DFT results

r²SCAN run on hexagonal ZrO in P-62m finished: mean surface energy of the equilibrium shape = 1.72 J/m², share of the equilibrium shape on its main form of face = 58 %, flatness of the equilibrium shape = 1.13, elongation of the equilibrium shape = 1, sphericity of the equilibrium shape = 0.93, formation energy of a 5 nm particle = -2.727 eV per atom
r²SCAN run on monoclinic CoNi2Pt7 in P2/m finished: density = 18.01 g/cm³, energy above competing phases = 35 meV/atom, cohesive energy = 5.47 eV/atom, states at Fermi level = 0.83 per eV per atom
G0W0 with spin-orbit coupling run on orthorhombic Sr4Zr3O10 in Pbca finished: calculated band gap = 5.92 eV
r²SCAN run on monoclinic K3Cu2Au11 in P21/m finished: surface energy of the lowest termination of the easiest face = 0.26 J/m², work function of the lowest termination of the easiest face = 1.35 eV
r²SCAN run on rhombohedral ScNi4As2 in R-3m, (0001) face, ISPIN = 1 finished: surface energy = 1.28 J/m2
r²SCAN run on Hf5NiSb3 in P63/mcm, (11-20) surface, no spin finished: work function = 4.10 eV
r²SCAN run on hexagonal pentaniobium trisilicide in P63/mcm finished: density = 7.02 g/cm³, energy above competing phases = 107 meV/atom, cohesive energy = 6.40 eV/atom, states at Fermi level = 0.51 per eV per atom [expt.: density 7.05 g/cm³ (hexagonal, stabilized by carbon, nitrogen and boron)]
r²SCAN run on cubic BaLaMgAsO6 in F-43m, neutral O monovacancy, under oxygen-rich conditions finished: formation energy = 4.42 eV
r2SCAN+U run on MgV3O6 in P1 finished: calculated band gap = 0.43 eV
r²SCAN run on tetragonal YRu2Si2 in I4/mmm finished: formation energy = -0.97 eV/atom
r²SCAN run on orthorhombic CsZnScTe3 in Cmcm, (011) face finished: surface energy = 0.28 J/m2
r2SCAN+rVV10 run on WTeO5 in P21 finished: bulk modulus = 37 GPa
r²SCAN run on hexagonal ScNb3S6 in P6322 finished: volume = 18.9 Å³/atom
r²SCAN run on tetragonal Ni2Pt8Cu3Zn2Al in P4/mmm, (201) face finished: surface energy = 1.89 J/m2
r²SCAN run on rosiaite-type calcium metaantimonate finished: bulk modulus = 110 GPa
r²SCAN run on CeHf7O16 in P1, (010) surface (remark: with the H2O split) finished: adsorption energy of H2O = -1.70 eV
HSE06 run on monoclinic SrIr3O6 in C2/m finished: volume = 14.1 Å³/atom
r2SCAN+rVV10 run on monoclinic Fe2SbAs3 in P21 finished: volume = 16.7 Å³/atom
r²SCAN run on rhombohedral VCrC2 in R-3m finished: magnetic moment = 0.00 μB/atom
r2SCAN+rVV10 run on trigonal MgCuGaSn3As6 in P3m1 finished: volume = 22.4 Å³/atom
r²SCAN run on orthorhombic Ba2CdSnO5 in Ima2 finished: shear modulus = 46 GPa, Young's modulus = 118 GPa
r2SCAN+U run on tetragonal ZnV2O4 in I41/a finished: free energy of adsorbed OH = -0.61 eV, overpotential of oxygen evolution = 1.23 V, free energy of the step from OH to O = 0.80 eV
r²SCAN run on cubic CoCuAl2 in Fm-3m, (110) face finished: surface energy = 1.53 J/m2
r²SCAN run on cubic Al32AsP31 in P-43m, (110) face finished: surface energy = 1.03 J/m2